Calculated properties

* SrCd<sub>2</sub>P<sub>2</sub> [P-3m1]: DFT-r2SCAN elastic constant (C11) 119 GPa, elastic constant (C12) 36.2 GPa, elastic constant (C13) 31.8 GPa, elastic constant (C33) 97.7 GPa, elastic constant (C44) 33.4 GPa, elastic constant (C14) 2.3 GPa
* NiSb(PO4)2 [P21/m]: r2SCAN+U elastic constant (C46) 4.3 GPa
* HfPtGe [Pnma]: DFT-r2SCAN elastic constant (C44) 85.2 GPa, elastic constant (C55) 94.2 GPa, elastic constant (C66) 101 GPa
* As<sub>2</sub>SeS<sub>2</sub> [P2<sub>1</sub>/c]: r2SCAN+rVV10 elastic constant (C11) 21.5 GPa, elastic constant (C12) 9.4 GPa, elastic constant (C13) 18.4 GPa, elastic constant (C22) 38.8 GPa, elastic constant (C23) 15.0 GPa, elastic constant (C33) 65.0 GPa
* Cu<sub>4</sub>Zn<sub>4</sub>Ga [I4/mmm]: DFT-r2SCAN elastic constant (C11) 209 GPa, elastic constant (C12) 61.9 GPa, elastic constant (C13) 106 GPa, elastic constant (C33) 164 GPa, elastic constant (C44) 72.1 GPa, elastic constant (C66) 15.8 GPa
* C<sub>10</sub>H<sub>16</sub>CaCuO<sub>10</sub> [P-1]: r2SCAN+rVV10 elastic constant (C44) 22.3 GPa, elastic constant (C55) 7.9 GPa, elastic constant (C66) 7.2 GPa, elastic constant (C14) 5.4 GPa, elastic constant (C15) 3.3 GPa, elastic constant (C16) 2.9 GPa
* Ru6ZnSi5 [Immm]: DFT-r2SCAN elastic constant (C11) 426 GPa, elastic constant (C12) 159 GPa, elastic constant (C13) 232 GPa, elastic constant (C22) 484 GPa, elastic constant (C23) 159 GPa, elastic constant (C33) 423 GPa
* C<sub>13</sub>H<sub>14</sub>CdCl<sub>2</sub>N<sub>2</sub> [P2/c]: r2SCAN+rVV10 elastic constant (C11) 45.0 GPa, elastic constant (C12) 26.3 GPa, elastic constant (C13) 8.4 GPa, elastic constant (C22) 34.7 GPa, elastic constant (C23) 11.2 GPa, elastic constant (C33) 19.8 GPa
* Pd<sub>2</sub>CuAl<sub>4</sub> [P4/mmm]: DFT-r2SCAN elastic constant (C11) 229 GPa, elastic constant (C12) 63.4 GPa, elastic constant (C13) 119 GPa, elastic constant (C33) 183 GPa, elastic constant (C44) 76.6 GPa, elastic constant (C66) 28.1 GPa
* CaC<sub>2</sub> [Immm]: DFT-r2SCAN elastic constant (C11) 110 GPa, elastic constant (C12) 51.2 GPa, elastic constant (C13) 16.8 GPa, elastic constant (C22) 149 GPa, elastic constant (C23) 23.7 GPa, elastic constant (C33) 127 GPa
* C<sub>5</sub>H<sub>10</sub>ErNO<sub>8</sub> [P2<sub>1</sub>]: r2SCAN+rVV10 elastic constant (C11) 92.6 GPa, elastic constant (C12) 28.4 GPa, elastic constant (C13) 33.5 GPa, elastic constant (C22) 53.7 GPa, elastic constant (C23) 36.8 GPa, elastic constant (C33) 54.7 GPa
* Ni2In-type Rb2S [P63/mmc]: r2SCAN+rVV10 elastic constant (C11) 42.5 GPa, elastic constant (C12) 30.3 GPa, elastic constant (C13) 8.5 GPa, elastic constant (C33) 30.3 GPa, elastic constant (C44) 13.4 GPa
* Cs4LaAc3S8 [R-3m]: r2SCAN+rVV10 elastic constant (C11) 72.9 GPa, elastic constant (C12) 23.6 GPa, elastic constant (C13) 24.6 GPa, elastic constant (C33) 62.6 GPa, elastic constant (C44) 21.0 GPa, elastic constant (C14) -8.3 GPa
* La3Ti2O7 [Fmmm]: r2SCAN+U elastic constant (C11) 280 GPa, elastic constant (C12) 129 GPa, elastic constant (C13) 95.8 GPa, elastic constant (C22) 246 GPa, elastic constant (C23) 109 GPa, elastic constant (C33) 310 GPa
* ScPd<sub>5</sub>P [P4/mmm]: DFT-r2SCAN elastic constant (C11) 240 GPa, elastic constant (C12) 160 GPa, elastic constant (C13) 117 GPa, elastic constant (C33) 270 GPa, elastic constant (C44) 53.6 GPa, elastic constant (C66) 92.6 GPa
* K<sub>2</sub>Ba<sub>3</sub>Cu<sub>2</sub>Sb<sub>2</sub>S<sub>10</sub> [C2/m]: r2SCAN+rVV10 elastic constant (C11) 56.3 GPa, elastic constant (C12) 23.9 GPa, elastic constant (C13) 23.8 GPa, elastic constant (C22) 54.8 GPa, elastic constant (C23) 26.5 GPa, elastic constant (C33) 62.6 GPa
* Y<sub>4</sub>Se<sub>3</sub>S<sub>2</sub> [C2/m]: r2SCAN+rVV10 elastic constant (C11) 90.2 GPa, elastic constant (C12) 49.0 GPa, elastic constant (C13) 33.4 GPa, elastic constant (C22) 123 GPa, elastic constant (C23) 25.5 GPa, elastic constant (C33) 131 GPa
* BiAlSe<sub>3</sub> [Ama2]: r2SCAN+rVV10 (remark: elastically unstable) elastic constant (C11) 71.6 GPa, elastic constant (C12) 13.6 GPa, elastic constant (C13) 18.0 GPa, elastic constant (C22) 27.0 GPa, elastic constant (C23) 12.0 GPa, elastic constant (C33) 45.9 GPa
* ordered BaCuSb<sub>0.5</sub>As<sub>0.5</sub> [P-6m2]: r2SCAN+rVV10 elastic constant (C11) 107 GPa, elastic constant (C12) 34.1 GPa, elastic constant (C13) 34.7 GPa, elastic constant (C33) 79.9 GPa, elastic constant (C44) 34.1 GPa
* Sr<sub>2</sub>Ca<sub>3</sub>Pt<sub>2</sub> [C2/m]: DFT-r2SCAN elastic constant (C11) 35.3 GPa, elastic constant (C12) 27.4 GPa, elastic constant (C13) 18.1 GPa, elastic constant (C22) 63.0 GPa, elastic constant (C23) 25.0 GPa, elastic constant (C33) 48.0 GPa
* Zr<sub>4</sub>Co<sub>3</sub>Cu [Pmm2]: DFT-r2SCAN (remark: elastically unstable) elastic constant (C11) 173 GPa, elastic constant (C12) 84.5 GPa, elastic constant (C13) 98.5 GPa, elastic constant (C22) 181 GPa, elastic constant (C23) 123 GPa, elastic constant (C33) 190 GPa
* Ti<sub>2</sub>S<sub>3</sub> [R-3c]: DFT-r2SCAN elastic constant (C11) 164 GPa, elastic constant (C12) 52.5 GPa, elastic constant (C13) 77.4 GPa, elastic constant (C33) 186 GPa, elastic constant (C44) 77.2 GPa, elastic constant (C14) -8.1 GPa
* Ca3Sc2(SeO3)6 [R-3c]: DFT-r2SCAN elastic constant (C11) 105 GPa, elastic constant (C12) 38.2 GPa, elastic constant (C13) 38.4 GPa, elastic constant (C33) 53.2 GPa, elastic constant (C44) 31.7 GPa, elastic constant (C14) 7.2 GPa
* alpha-Sr<sub>2</sub>Cu(BO<sub>3</sub>)<sub>2</sub>: DFT-r2SCAN elastic constant (C44) 51.2 GPa, elastic constant (C55) 24.8 GPa, elastic constant (C66) 19.4 GPa, elastic constant (C15) 10.0 GPa, elastic constant (C25) 9.7 GPa, elastic constant (C35) 8.0 GPa
* KYW<sub>2</sub>O<sub>8</sub> [C2/c]: DFT-r2SCAN elastic constant (C44) 60.5 GPa, elastic constant (C55) 57.8 GPa, elastic constant (C66) 37.2 GPa, elastic constant (C15) -2.4 GPa, elastic constant (C25) 10.5 GPa, elastic constant (C35) 21.7 GPa
* ScNb3Mn8 [Cm]: DFT-r2SCAN elastic constant (C44) 87.2 GPa, elastic constant (C55) 83.1 GPa, elastic constant (C66) 95.6 GPa, elastic constant (C15) -2.6 GPa, elastic constant (C25) 1.4 GPa, elastic constant (C35) 5.5 GPa
* NaPr(SeO4)2 [P-1]: DFT-r2SCAN elastic constant (C45) 5.6 GPa, elastic constant (C46) 0.0 GPa, elastic constant (C56) -2.5 GPa
* HfNb<sub>2</sub>P [Cmcm]: DFT-r2SCAN elastic constant (C11) 293 GPa, elastic constant (C12) 115 GPa, elastic constant (C13) 127 GPa, elastic constant (C22) 283 GPa, elastic constant (C23) 120 GPa, elastic constant (C33) 323 GPa
* Y6P2SeS3 [C2/m]: DFT-r2SCAN elastic constant (C11) 205 GPa, elastic constant (C12) 31.2 GPa, elastic constant (C13) 35.2 GPa, elastic constant (C22) 166 GPa, elastic constant (C23) 77.8 GPa, elastic constant (C33) 157 GPa
* LaAgSn<sub>2</sub>Te<sub>4</sub> [P2/m]: r2SCAN+rVV10 elastic constant (C44) 30.9 GPa, elastic constant (C55) 29.8 GPa, elastic constant (C66) 18.9 GPa, elastic constant (C15) -13.5 GPa, elastic constant (C25) 11.2 GPa, elastic constant (C35) -0.2 GPa
* RuAl<sub>4</sub> [Cm]: DFT-r2SCAN elastic constant (C46) 0.4 GPa
* Ir2ZrSi [Cmcm]: DFT-r2SCAN elastic constant (C11) 315 GPa, elastic constant (C12) 198 GPa, elastic constant (C13) 216 GPa, elastic constant (C22) 383 GPa, elastic constant (C23) 121 GPa, elastic constant (C33) 462 GPa